Q: What does DFT-r2SCAN give for B-type Dy2O3?
A: The αV/3 at room temperature is 7.8 ppm/K, the average linear CTE (300–1000 K) is 9.0 ppm/K, the αL (full QHA, 300 K) is 8.1 ppm/K, the average Gruneisen parameter at room temperature is 1.47, the thermal pressure coefficient γV at room temperature is 3.6 MPa/K and the zero-point lattice expansion ΔV/V is 0.62 % of volume.
Measurements on Dy2O3 (Ia-3) find a linear thermal expansion coefficient of 8.5 10⁻⁶/K (mean). Measurements on Dy2O3 (Mn2O3 type, Ia-3) find a Grüneisen parameter of 1.214 (polycrystal, 298 K).